rhombohedral CaBi₂O₄ in R3̄m, rhombohedral; mBEEF; theoretical smallest direct gap: 2.989 eV
monoclinic Si₅CGe₄ in Cm, monoclinic, (010) surface, film thickness 3.7 Å; HSE06 hybrid DFT; theoretical smallest direct gap: 1.552 eV